crystal & symmetry & case & functional & result & experiment \\
\hline
triclinic ordered Hf$_{0.25}$Zr$_{0.75}$N & P-1, #2 & - & DFT (PBEsol) & lattice constant a 3.203 Å; b-axis lattice constant 7.186 Å; c-axis lattice parameter 8.498 Å & - \\
ordered GaTe$_{0.25}$Se$_{0.25}$S$_{0.5}$ & - & neutral Te$_{\mathrm{Se}}$ in a sheet, periodic cell with 32 atoms & r2SCAN meta-GGA & calculated maximum gap around the Fermi energy 1.780 eV; calculated energy of the lowest unoccupied state relative to the highest occupied state 1.780 eV & - \\
Cd3Hg2Te5 & Cm & - & DFT (PBE) & lattice constant a 8.128 Å; b-axis lattice constant 4.694 Å; c-axis lattice parameter 19.35 Å & - \\
rhombohedral In$_{2}$O$_{3}$ & - & - & AM05 & calculated smallest direct gap 1.007 eV & In2O3 (bixbyite, Ia-3): band gap = 2.9 eV (direct) \\